Calculated properties

Within DFT-r2SCAN, a neutral yttrium vacancy (next to 1 Bi and 5 Te) in Y4BiTe3 [I4/mmm, tetragonal] (40 atoms per supercell) is found to have a D(E) averaged from about 0.4 eV below to about 0.4 eV above EF of 0.465 states/eV per atom.

MgIn9Ga2 [P4/mmm, tetragonal] was studied in DFT (LDA), where its D(E) averaged from about 0.4 eV below to about 0.4 eV above EF equals 0.425 states/eV per atom.

EuCo2Si2 [I4/mmm, tetragonal] was studied in DFT-r2SCAN, where its D(E) averaged from about 0.4 eV below to about 0.4 eV above EF equals 1.166 states/eV per atom, its spin polarization near the Fermi level equals 61.35 %, its isotropic shear modulus μ (Hill approximation) equals 88.59 GPa, its modulus of elasticity (Hill average) equals 210.7 GPa, its elastic stiffness constant C11 equals 245.9 GPa and its elastic stiffness constant C12 equals 75.44 GPa.

Within DFT-PBEsol, a neutral Rh vacancy in Sr2Rh2GeSi [P4mm] (24-atom cell) is found to have a D(E) averaged from about 0.4 eV below to about 0.4 eV above EF of 0.594 states/eV per atom.

Within HSEsol, aluminum incorporated on the tin sublattice (next to 6 Nb and 6 Sn) in Nb3TiC2Sn2 [P3m1, trigonal] (substitution level 1/8) is found to have a D(E) averaged from about 0.4 eV below to about 0.4 eV above EF of 0.397 states/eV per atom.

BaVO3 [R-3m] was studied in r2SCAN+D3(BJ), where its D(E) averaged from about 0.4 eV below to about 0.4 eV above EF equals 0.352 states/eV per atom, its spin polarization near the Fermi level equals 93.58 % and its maximum local spin moment equals 0.941 Bohr magnetons.

Within HISS, tin incorporated on the palladium sublattice in Pd2In3 [P-3m1, trigonal] (substitution level 1/12) (remark: doubtful) is found to have a D(E) averaged from about 0.4 eV below to about 0.4 eV above EF of 0.191 states/eV per atom.

Within DFT-HSE06, a neutral zinc-on-aluminum antisite defect (4-fold site) in La2Pd4ZnAl3 [C222, orthorhombic] (30 atoms per supercell) is found to have a D(E) averaged from about 0.4 eV below to about 0.4 eV above EF of 0.569 states/eV per atom.

Within DFT-r2SCAN, δ-Al3Ni2 [P-3m1] is found to have a D(E) averaged from about 0.4 eV below to about 0.4 eV above EF of 0.261 states/eV per atom.

Gold incorporated on the platinum sublattice (12-fold site) in CoPt2 [P-62m, hexagonal] (substitution level 1/18) was studied in DFT-r2SCAN, where its D(E) averaged from about 0.4 eV below to about 0.4 eV above EF equals 0.794 states/eV per atom, its spin polarization near the Fermi level equals -60.70 %, its total magnetic moment per cell equals 25.78 Bohr magnetons and its maximum local spin moment equals 2.312 Bohr magnetons.

Sc2Zr2Ag [I4/mmm] was studied in DFT-PBEsol, where its D(E) averaged from about 0.4 eV below to about 0.4 eV above EF equals 1.182 states/eV per atom.

Within DFT-PBEsol, arsenic incorporated on the sulfur sublattice in CsYbS2 [P63/mmc, hexagonal] (substitution level 1/16) is found to have a D(E) averaged from about 0.4 eV below to about 0.4 eV above EF of 3.053 states/eV per atom.

Within DFT-PBEsol, TiVO4 [Pmma, orthorhombic] is found to have a D(E) averaged from about 0.4 eV below to about 0.4 eV above EF of 0.410 states/eV per atom, a spin polarization near the Fermi level of 81.12 % and a maximum local spin moment of 0.819 Bohr magnetons.

Within DFT-PBEsol, sulfur incorporated on the bismuth sublattice (4-fold site) in IrBi3O7 [Cmcm, orthorhombic] (substitution level 1/12) (remark: doubtful: the cell's symmetry or starting geometry may have kept it from a lower structure) is found to have a D(E) averaged from about 0.4 eV below to about 0.4 eV above EF of 0.369 states/eV per atom.

Within SOGGA, MnFeGa2 [P4/mmm, tetragonal] is found to have a D(E) averaged from about 0.4 eV below to about 0.4 eV above EF of 0.702 states/eV per atom, a spin polarization near the Fermi level of -44.50 % and a maximum local spin moment of 2.672 Bohr magnetons.

Europium incorporated on the calcium sublattice in CaCuF5 [P-1, triclinic] (substitution level 1/4) was studied in DFT-HSE06 (remark: not the ground state), where its D(E) averaged from about 0.4 eV below to about 0.4 eV above EF equals 0.052 states/eV per atom, its spin polarization near the Fermi level equals -100 %, its total magnetic moment per cell equals 13 Bohr magnetons and its maximum local spin moment equals 5.929 Bohr magnetons.

Within r2SCAN+D3(BJ)-ATM, a neutral O interstitial in Nb2RuPd5 [Pbam] (32-atom cell) is found to have a D(E) averaged from about 0.4 eV below to about 0.4 eV above EF of 0.451 states/eV per atom.

TaNbPd10Ag4 [Cmmm] was studied in r2SCAN+SOC, where its D(E) averaged from about 0.4 eV below to about 0.4 eV above EF equals 0.424 states/eV per atom.

Zr substituting for Ti in ScTiNi4Al2 [P4/mmm] (1 in 4) was studied in DFT-r2SCAN, where its D(E) averaged from about 0.4 eV below to about 0.4 eV above EF equals 0.645 states/eV per atom.

Within DFT-HSE06, a neutral Si vacancy in ScFeSi [P4/nmm] (24-atom cell) is found to have a D(E) averaged from about 0.4 eV below to about 0.4 eV above EF of 0.425 states/eV per atom, a spin polarization near the Fermi level of -11.81 %, a total magnetic moment per cell of 11.88 Bohr magnetons and a maximum local spin moment of 2.792 Bohr magnetons.

Indium incorporated on the aluminum sublattice in LiMoOsAl [F-43m, cubic] (substitution level 1/8) was studied in optB86b-vdW, where its D(E) averaged from about 0.4 eV below to about 0.4 eV above EF equals 0.234 states/eV per atom.

Within DFT (LDA), N substituting for C in γ-MoC [P-6m2] (1 in 18) is found to have a D(E) averaged from about 0.4 eV below to about 0.4 eV above EF of 0.205 states/eV per atom.

Within DFT-r2SCAN, YNiZn11 [P-1, triclinic] is found to have a D(E) averaged from about 0.4 eV below to about 0.4 eV above EF of 0.345 states/eV per atom.

Within BEEF-vdW, Zr4V3Fe3W2 [R-3m, rhombohedral] is found to have a D(E) averaged from about 0.4 eV below to about 0.4 eV above EF of 1.201 states/eV per atom, a spin polarization near the Fermi level of 0.72 % and a maximum local spin moment of 1.773 Bohr magnetons.